ScYAl2O6 (P-3m1), at 10 GPa; MACE-MPA-0 (machine-learned potential); volume per atom 10.7 Å³ per atom
CsCl-type RuSi (Pm-3m); GGA-PBE; density of states N(E) averaged over approximately E<sub>F</sub> ± 0.2 eV 0.127 states/eV per atom
Sb<sub>3</sub>AlN<sub>3</sub>As (P3m1, #156); PBEsol+D3 (remark: doubtful); density of states N(E) averaged over approximately E<sub>F</sub> ± 0.2 eV 0.285 states/eV per atom
LiCu<sub>6</sub>Cd (P4/mmm, #123); LAK (remark: doubtful: it includes the strain energy of another functional's geometry); E<sub>f</sub> 0.09 eV/atom
LaYAl<sub>2</sub>O<sub>6</sub> (R32, #155), +3.6% uniaxial deformation along [11-20], cell otherwise fixed; r2SCAN meta-GGA; uniaxial stress (tension positive) 12.03 GPa
GaAlO3 (Cm), +1% biaxial strain in the (001) plane; GGA-PBEsol; d<sub>max</sub> from Ga to its first coordination shell 2.096 Å; lattice strain Δd/d<sub>0</sub> of the (001) planes -0.569 %
Li<sub>4</sub>Pt<sub>2</sub>AgAl (R-3m, #166); MACE-MPA-0 (machine-learned potential); E<sub>f</sub> -0.46 eV/atom
Zn2SnGeO6 (R3); GGA-PBEsol; E<sub>f</sub> -1.62 eV/atom
Ga2AlAs3 (P3m1); GGA-PBEsol; G<sub>H</sub> 41.91 GPa; Young's modulus (Voigt–Reuss–Hill average) 104.9 GPa; single-crystal elastic constant C11 134.1 GPa; single-crystal elastic constant C12 42.87 GPa; single-crystal elastic constant C13 34.50 GPa
VNb<sub>2</sub>N<sub>3</sub> (P-3m1, #164), constrained to the TiNb<sub>2</sub>N<sub>3</sub> lattice; GGA-PBEsol; net magnetic moment μ 0.00 Bohr magnetons per atom
chalcopyrite magnesium silicon nitride (I-42d, #122), -3.6% biaxial strain parallel to (001); DFT-LDA; lowest ω<sub>opt</sub>(Γ) (< 0 if imaginary) 303.9 cm-1
indium monosulfide (InS), two-dimensional structure, biaxially strained in plane by +3%; r2SCAN meta-GGA; IP 6.47 eV